monoclinic LaRuZn3 in P21/m, #11 by r²SCAN => nearest neighbours (Zn–Zn) 2.49 Å, nearest neighbours (Ru–Zn) 2.53 Å, nearest neighbours (La–Ru) 2.76 Å
monoclinic NiRu2Ir2 in C2/c, #15 by r²SCAN => nearest neighbours (Ir–Ir) 2.62 Å, nearest neighbours (Ru–Ru) 2.62 Å, nearest neighbours (Ni–Ir) 2.63 Å
monoclinic CeGeOSe2 in P21/m, #11 by r²SCAN => nearest neighbours (Ce–O) 2.33 Å, nearest neighbours (Ge–Se) 2.59 Å
orthorhombic La3Cu3Zn in Cmcm, #63 by r²SCAN => nearest neighbours (Cu–Zn) 2.58 Å, nearest neighbours (Cu–Cu) 2.61 Å, nearest neighbours (La–Cu) 3.01 Å
monoclinic NaSr2AcO4 in P2/m, #10 by r²SCAN => nearest neighbours (Ac–O) 2.49 Å, nearest neighbours (Sr–O) 2.52 Å, nearest neighbours (Na–O) 2.53 Å
monoclinic Cu2AgAu2Al2 in C2/m, #12 by r²SCAN => nearest neighbours (Cu–Al) 2.51 Å, nearest neighbours (Au–Al) 2.65 Å, nearest neighbours (Ag–Al) 2.79 Å
monoclinic Sr2PbSnO6 in P21/c, #14 by r²SCAN => nearest neighbours (Sn–O) 2.07 Å, nearest neighbours (Pb–O) 2.17 Å, nearest neighbours (Sr–O) 2.50 Å
orthorhombic MgIn6Ga2 in Immm, #71 by r²SCAN => nearest neighbours (In–Ga) 2.89 Å, nearest neighbours (Mg–Mg) 3.10 Å
orthorhombic LaSc3Au2 in Pmc21, #26 by r²SCAN => nearest neighbours (Sc–Au) 2.70 Å, nearest neighbours (La–Au) 3.03 Å
orthorhombic IrAgZn6 in Pmm2, #25 by r²SCAN => nearest neighbours (Zn–Zn) 2.54 Å, nearest neighbours (Ir–Zn) 2.63 Å, nearest neighbours (Ag–Zn) 2.69 Å
monoclinic Sr3Ce2NpN6 in C2/m, #12 by r²SCAN => nearest neighbours (Np–N) 2.17 Å, nearest neighbours (Ce–N) 2.43 Å, nearest neighbours (Sr–N) 2.68 Å
trigonal Y3SbSe2 in P-3m1, #164 by r2SCAN+rVV10 => nearest neighbours (Y–Se) 2.90 Å, nearest neighbours (Y–Sb) 3.02 Å
monoclinic TaAl in P21/m, #11 by r²SCAN => nearest neighbours (Ta–Al) 2.70 Å
hexagonal RaGa2 in P6/mmm, #191 by r²SCAN => nearest neighbours (Ga–Ga) 2.58 Å, nearest neighbours (Ra–Ga) 3.70 Å
hexagonal GdUH2I4 in P-6m2, #187 by r2SCAN+rVV10 => nearest neighbours (Gd–H) 2.34 Å, nearest neighbours (U–H) 2.34 Å, nearest neighbours (Gd–I) 3.15 Å, nearest neighbours (U–I) 3.21 Å
orthorhombic ScHfGa2 in Amm2, #38 by r²SCAN => nearest neighbours (Ga–Ga) 2.53 Å, nearest neighbours (Sc–Ga) 2.78 Å, nearest neighbours (Hf–Ga) 2.81 Å
Ca2Pt8Si in Amm2 by r²SCAN => nearest neighbours (Pt–Si) 2.23 Å, nearest neighbours (Pt–Pt) 2.64 Å, nearest neighbours (Ca–Pt) 3.03 Å
K3Na3SnI8 in R-3m by r2SCAN+rVV10 => nearest neighbours (Sn–I) 3.21 Å, nearest neighbours (Na–I) 3.22 Å, nearest neighbours (K–I) 3.46 Å
monoclinic HoCoB5O10 in P21/c, #14 by r2SCAN+U => nearest neighbours (B–O) 1.34 Å, nearest neighbours (Co–O) 2.05 Å, nearest neighbours (Ho–O) 2.24 Å
orthorhombic Sr2MgBi2 in Cmc21, #36 by r2SCAN+rVV10 => nearest neighbours (Mg–Bi) 2.90 Å, nearest neighbours (Sr–Bi) 3.32 Å
triclinic C2H9N4O4PS in P-1, #2 by r2SCAN+rVV10 => nearest neighbours (H–N) 1.01 Å, nearest neighbours (H–O) 1.01 Å, nearest neighbours (C–N) 1.31 Å, nearest neighbours (P–O) 1.51 Å, nearest neighbours (C–S) 1.69 Å
tetragonal BaAu4Zn2 in I4/mmm, #139 by r²SCAN => nearest neighbours (Zn–Zn) 2.73 Å, nearest neighbours (Au–Au) 2.82 Å, nearest neighbours (Ba–Au) 3.09 Å
orthorhombic cesium tetrabromothallate(III) in P212121, #19 by r2SCAN+rVV10 => nearest neighbours (Tl–Br) 2.57 Å, nearest neighbours (Cs–Br) 3.68 Å
SrHf2Pt2 in I4/mmm by r²SCAN => nearest neighbours (Hf–Pt) 2.69 Å, nearest neighbours (Sr–Pt) 3.54 Å